1. Cd2 Hg1 S2 Te1 (space group P3m1): DFT (PBEsol) elastic constant C44 12.09 GPa, Poisson's ratio (Hill average) 0.371, longitudinal speed of sound in a polycrystal 3.414 km/s, transverse speed of sound in a polycrystal 1.544 km/s, elastic Debye temperature 170.7 K
2. TiNiSi (space group F-43m): DFT (PBE) elastic constant C44 102.5 GPa, Poisson's ratio (Hill average) 0.253, longitudinal speed of sound in a polycrystal 7.366 km/s, transverse speed of sound in a polycrystal 4.238 km/s, elastic Debye temperature 575.5 K
3. ordered In0.5Ga0.5Se0.5Te0.5 (space group R3m): MACE-MPA-0+D3(BJ) (machine-learned potential) elastic constant C44 14.29 GPa, Poisson's ratio (Hill average) 0.242
4. In2Ga3AlN6 (space group P3m1): PET-OMat-S (machine-learned potential) elastic constant C44 71.34 GPa